Within r2SCAN, Mg<sub>2</sub>Cd<sub>4</sub>S<sub>3</sub>Se<sub>3</sub> (space group P3m1, no. 156) is found to have a unit-cell edge length a of 4.208 Å, a unit cell dimension c of 20.51 Å, a ρ of 4.390 g/cc, a mean nearest-neighbour distance of 2.544 Å, a smallest first-neighbour distance of magnesium of 2.453 Å and a maximum first-shell bond length around magnesium of 2.582 Å.

ordered Hg<sub>0.5</sub>Zn<sub>0.5</sub>Se (space group I-42d, no. 122) (4.5 GPa) was studied in MACE-MPA-0 (machine-learned potential), where its atomic volume equals 25.0 Å³/atom.

Within PBEsol, LaAuZn<sub>2</sub>Sn intermetallic (space group I4mm, no. 107) is found to have an atomic volume of 21.5 Å³/atom.

Within HSE06, calcium tin lead selenide (Ca<sub>3</sub>Sn<sub>2</sub>PbSe<sub>6</sub>) (space group C2/m, no. 12) is found to have an atomic volume of 27.2 Å³/atom.

AgCuCdSnSe<sub>4</sub> (space group I-4, no. 82) was studied in sX-LDA, where its computed band-gap energy equals 0.59 eV.

Within HSE06+BSE, r-boron nitride (space group R3m, no. 160) is found to have a lowest direct exciton binding energy of 0.833 eV, a photon energy of the first optically allowed exciton resonance of 5.194 eV and an index of refraction n at a wavelength of 589 nm accounting for electron-hole attraction of 2.205. When BN (hBN, P63/mmc) is measured, the exciton binding energy is 149 meV (single crystal, optical absorption and cathodoluminescence). When BN (zinc blende, F-43m) is measured, the refractive index is 2.1 (300 K, infrared).

titanium molybdenum silicide (TiMoSi<sub>2</sub>) (space group Pmn2<sub>1</sub>, no. 31) was studied in r2SCAN, where its formation energy equals -0.53 eV atom⁻¹.

ordered GeS<sub>0.25</sub>Se<sub>0.75</sub> (space group R-3m, no. 166) was studied in r2SCAN, where its formation energy equals -0.14 eV atom⁻¹.

Within MS-B86bl, Cu<sub>2</sub>IrGa intermetallic (space group P4/mmm, no. 123) is found to have an atomic volume of 12.7 Å³/atom.

TiTa<sub>2</sub>Ru intermetallic (space group I4/mmm, no. 139) was studied in PBEsol, where its lowest ω<sub>opt</sub>(Γ) (< 0 if imaginary) equals 118.7 1/cm, its phonon resistivity ρ<sub>ph</sub> perpendicular to c at room temperature equals 11.83 micro-ohm cm, its phonon-limited resistivity along the c axis at room temperature equals 31.70 micro-ohm cm, its dimensionless electron–phonon coupling λ<sub>el</sub>-ph equals 0.369 and its electron mean free path λ (300 K) equals 6.927 nm.

Within HSE06, yttrium tin nitride (Y<sub>4</sub>Sn<sub>2</sub>N) (space group I4/mmm, no. 139) (same cell size and shape as Y<sub>4</sub>Ge<sub>2</sub>N) is found to have a DOS within ~0.2 eV of E<sub>F</sub> of 0.621 states/eV per atom.

Ti2Ge (space group I4/mcm) was studied in r2SCAN, where its formation energy equals -0.62 eV atom⁻¹.

magnesium thorium sulfide (Mg<sub>2</sub>ThS<sub>4</sub>) (space group Cmmm, no. 65) was studied in SevenNet-l3i5 (machine-learned potential), where its G<sub>Hill</sub> equals 22.56 GPa, its aggregate Young's modulus Y (VRH) equals 58.57 GPa, its Poisson's ratio ν<sub>H</sub> in the Hill approximation equals 0.298, its longitudinal acoustic velocity (polycrystalline average) equals 4.310 km s⁻¹, its polycrystalline transverse sound velocity equals 2.312 km s⁻¹ and its θ<sub>D</sub> from elastic constants equals 270.3 K.

Ca<sub>3</sub>Zn<sub>5</sub>S<sub>7</sub>Se (space group P3m1, no. 156) was studied in r2SCAN, where its m<sub>h</sub>* (harmonic average over directions) equals 0.506 m₀.

Within BEEF-vdW, copper tin antimonide (Cu<sub>2</sub>SnSb) (space group R-3m, no. 166) (same cell size and shape as Au<sub>2</sub>SnSb) is found to have a lowest ω<sub>opt</sub>(Γ) (< 0 if imaginary) of 17.08 1/cm.

Within r2SCAN, potassium magnesium cadmium arsenide (K<sub>2</sub>MgCdAs<sub>2</sub>) (space group P-4m2, no. 115) is found to have a lowest ω<sub>opt</sub>(Γ) (< 0 if imaginary) of 85.94 1/cm, an orientation-averaged phonon thermal conductivity at room temperature of 2.399 W/(m·K), a lattice contribution to the thermal conductivity normal to the c axis at room temperature of 3.038 W/(m·K), a κ<sub>L</sub> along the c axis at room temperature of 1.120 W/(m·K) and a direction-averaged lattice contribution to the thermal conductivity at room temperature with every element isotopically pure of 2.422 W/(m·K).

Within HSE06@PBE, MgO (space group Fm-3m) is found to have a computed band-gap energy of 6.52 eV. Experiment gives it a band gap of 7.83 eV.

ordered Sr<sub>0.5</sub>Ca<sub>0.5</sub>Te (space group P4/mmm, no. 123) was studied in r²SCAN0, where its computed band-gap energy equals 3.32 eV.

aluminum bismuth oxide (AlBiO<sub>3</sub>) (space group C2/m, no. 12) ((001) biaxial strain, ε<sub>∥</sub> = +2%, ε<sub>⊥</sub> = 0) was studied in r²SCAN+D4, where its computed E<sub>g</sub> (direct) equals 3.512 eV.

Within PET-OMAD-S (machine-learned potential), Lu<sub>10</sub>PN (space group P2/m, no. 10) is found to have a G<sub>Hill</sub> of 30.18 GPa, an aggregate Young's modulus Y (VRH) of 75.89 GPa, a Poisson's ratio ν<sub>H</sub> in the Hill approximation of 0.257, a longitudinal acoustic velocity (polycrystalline average) of 3.019 km s⁻¹, a polycrystalline transverse sound velocity of 1.726 km s⁻¹ and a θ<sub>D</sub> from elastic constants of 196.6 K.

Within HISS+SOC, Hf2ZrTe3H6 (space group Cm) (remark: doubtful) is found to have an average electron effective mass of 0.27 m₀.

IrNi<sub>4</sub>Zn<sub>5</sub> intermetallic (space group P4/mmm, no. 123) was studied in LAK, where its DOS within ~0.2 eV of E<sub>F</sub> equals 0.409 states/eV per atom.

Ti<sub>2</sub>Au<sub>3</sub> intermetallic (space group P4/nmm, no. 129) was studied in vdW-DF2, where its atomic volume equals 18.8 Å³/atom.

La<sub>3</sub>GeS<sub>2</sub> (space group P-3m1, no. 164) was studied in PBEsol, where its DOS within ~0.2 eV of E<sub>F</sub> equals 0.525 states/eV per atom, its G<sub>Hill</sub> equals 38.86 GPa, its aggregate Young's modulus Y (VRH) equals 99.09 GPa, its second-order elastic constant C<sub>11</sub> equals 125.0 GPa, its second-order elastic constant C<sub>12</sub> equals 42.86 GPa and its second-order elastic constant C<sub>13</sub> equals 57.34 GPa.